crystal, theory, remark, pair binding energy (positive = bound) for neutral pair from neutral constituents [eV]
vanadium on Mo's site beside a vacancy of S in free-standing monolayer 2H-MoS2, r²SCAN+rVV10, not checked against measurements, 0.31